Calculated properties

splitting of surface-bound SiHF<sub>3</sub> into surface-bound SiHF<sub>2</sub> and one fluorine adatom on the molybdenum/silicon-terminated (110) face of tetragonal MoSi<sub>2</sub> / harmonic transition-state theory on RPBE//rev-vdW-DF2 (remark: it probably has a faster way to split) / log10(k<sub>1</sub>/s⁻¹), forward step, T = 200 °C -0.7 / log10(k<sub>1</sub>/s⁻¹), forward step, T = 300 °C 1.6 / log10(k<sub>1</sub>/s⁻¹), forward step, T = 400 °C 3.2 / 300 °C reverse rate constant per site at unit coverages, log10(k/s⁻¹) 6.3 / log10 of the probability of reaction per surface impingement from the gas at 300 °C -10.3
zinc-blende ZnS, Ti<sub>i</sub> / r2SCAN / nearest-neighbor Ti-S distance (charge state +4) 2.25 angstrom / nearest-neighbor Ti-S distance (charge state +3) 2.32 angstrom / nearest-neighbor Ti-Zn distance (charge state +2) 2.60 angstrom / nearest-neighbor Ti-Zn distance (charge state +1) 2.57 angstrom
Hf(NH<sub>3</sub>)Cl* → Hf(NH<sub>2</sub>)Cl* + H* on Hf/N-terminated HfN(100) / harmonic transition-state theory on rev-vdW-DF2 (remark: this method missed its lab check on barriers; the barrier may be too low, as DFT didn't follow the whole path) / log10(k<sub>1</sub>/s⁻¹), forward step, T = 200 °C 10.7 / log10(k<sub>1</sub>/s⁻¹), forward step, T = 300 °C 11.0 / log10(k<sub>1</sub>/s⁻¹), forward step, T = 400 °C 11.1 / 300 °C reverse rate constant per site at unit coverages, log10(k/s⁻¹) -5.0
amorphous indium-gallium oxide (3:1 In:Ga), O atom (neighbours Ga at 1.94 Å (which has 5 O), In at 2.17 Å (6 O), In at 2.26 Å (5 O), In at 2.26 Å (5 O)), quenched structure 8, no defects, broadening of 1 eV, energy axis shifted so the ZnO peak matches experiment / r2SCAN with a full core hole (remark: such values missed their lab check; a learned potential made the glass) / E<sub>onset</sub> (O K-edge, σ = 0.25 Mb) 531.69 eV / intensity-weighted mean energy of the O K-edge absorption (528–548 eV) 538.61 eV / X-ray absorption peak energy E<sub>p</sub> (O K edge, 1st of 4 peaks) 533.7 eV / position of the 2nd of 4 oxygen K-edge absorption peaks 537.5 eV / O K-edge photoabsorption peak location (no. 3 of 4) 540.2 eV / O K-edge NEXAFS peak position (4th of 4) 546.8 eV
gas-phase dissociation Cr(CO)4(CNMe) → Cr(CO)4 + CNMe, CNMe: methyl isocyanide / B2GP-PLYP-D3(BJ)//ωB97X-D3(BJ) (remark: not checked against measurements) / BDE(0 K) 2.11 eV
gas-phase reaction MoF<sub>6</sub> + HBr → MoBrF<sub>5</sub> + HF / ωB97X-D3(BJ) / change in entropy from reactants to products at 298 K and 1 bar 11.1 J/(mol K) / vibrational zero-point term in Δ<sub>r</sub>H 4.0 kJ mol⁻¹
the gas-phase oxidative addition Mo(EtCp)2 + H2O → MoH(EtCp)2(OH) / r2SCAN-D4//ωB97X-D3(BJ) (remark: the same calculation in ωB97M-V missed its lab check on activation energies) / enthalpy of activation at 298 K (triplet pathway, from separated reactants) 107.2 kJ mol⁻¹
Ir(100) surface carrying 10.2 adsorbed sulfur atoms per nm², with no termination before adsorption, cell area 1.18 nm² / rev-vdW-DF2//r2SCAN+rVV10 (remark: r2SCAN+rVV10 missed its lab check on level shifts) / Φ 5.25 eV / shift in work function (ΔΦ) caused by the surface modification -0.55 eV
the reaction Mo((CH3)3CN)2(N(CH3)2)2* → Mo((CH3)3CN)2(N(CH3)2)* + N(CH3)2* on Mo(110) precovered with 24.0 B per nm², 1.75 nm² cell / harmonic transition-state theory on optB88-vdW//rev-vdW-DF2 (remark: the same calculation in rev-vdW-DF2 missed its lab check on clean surfaces' barriers; the search may have missed a lower arrangement of the layer; may be too fast, as any rise to the separated fragments isn't counted) / log10(k<sub>1</sub>/s⁻¹), forward step, T = 200 °C 9.7 / log10(k<sub>1</sub>/s⁻¹), forward step, T = 300 °C 10.3 / log10(k<sub>1</sub>/s⁻¹), forward step, T = 400 °C 10.7
gaseous Ti(OMe)4(AsH3)⁻, doublet, in loosely held pieces, anion of: (arsine)tetramethoxotitanium / ωB97X-D3(BJ) / Hirshfeld charge of the titanium atom 0.48 e / spin population (Hirshfeld) of the titanium atom 0.89
HfZrO4 (space group Pc), W on Hf's site next to a vacancy of Hf, polar orthorhombic phase, Hf and Zr in alternate (001) planes, charge -1, spin 1/2, about C1 symmetry, nucleus: Zr with 7 O at 2.01 to 2.28 Å, 2.15 Å from the atom with the most spin / HSE06 (remark: this charge is never the stable one; the isotropic part is numerically unsure by about 3 MHz; the isotropic part lacks core polarization) / ⁹¹Zr isotropic hyperfine coupling constant 11.5 MHz
cyclic adsorbate cyclo[CCCHCH<sub>2</sub>CHCCHCH] on a Pt(111) slab / rev-vdW-DF2 (remark: this method missed its lab check) / E<sub>form</sub> using CH<sub>4</sub> gas and H<sub>2</sub> gas as references 8.42 eV
bare Cu2O(111), surface Cu atom (bonded to 2 H and O, and to Si of the adsorbate; 0.3 Å below the adsorbate-free surface's top heavy atom) beside reacted SiH2(NEt2)2 (split into C8H21N2Si (on Cu and O) and H (on Cu)), coverage 0.81 per nm² / r2SCAN on r2SCAN+rVV10 geometries (remark: another termination may be more stable; the surface is metastable, as it has a lower form; includes a rearrangement of the slab; other products may be lower) / ground-state q<sub>Bader</sub>(Cu) 0.43 e / final-state partial charge on Cu from Bader analysis, including the charge of the core hole 0.98 e
intermediate in the gas-phase formation of SnBrCl and BBr<sub>2</sub>Cl from SnCl<sub>2</sub> and BBr<sub>3</sub> via ligand exchange, singlet state, old and new bonds both present / ωB97X-D3(BJ) / Sn-Cl bond length (bond that breaks during the reaction) 2.66 angstrom / MBO(Sn–Cl) for the bond broken during the reaction 0.45 / B-Br bond length (bond that breaks during the reaction) 2.10 angstrom / MBO(B–Br) for the bond broken during the reaction 0.88 / Sn-Br bond distance (bond that forms during the reaction) 2.73 angstrom / Mayer bond order of the new Sn–Br bond made by the reaction 0.54
GaP, Ir<sub>Ga</sub>, lowest-energy structure taken separately for each charge / DD-r2SCAN (remark: the spin is unsure; not checked against measurements) / charge-state -1 relaxation volume, Fermi level pinned to the valence band edge -2.9 Å³ / trace of the relaxation volume tensor for q = -1, E<sub>F</sub> at the CBM 0.0 Å³ / strain derivative of the defect formation energy, dE_f/dε, for biaxial tension in the (001) plane, q = -1, E<sub>F</sub> at the VBM 18 meV/% / formation energy change per unit tensile strain under [110] uniaxial stress, q = -1, E<sub>F</sub> at the valence band maximum 9 meV/%
AlN, Co<sub>Al</sub>, charge -2, spin 1, about C1 symmetry, nucleus: N with 3 Al at 1.81 to 1.82 Å and 1 Co at 2.11 Å, 2.11 Å from the atom with the most spin / PBEsol on HSE06 geometries (remark: the sign means little, as η is near 1) / ¹⁴N NQCC -0.52 MHz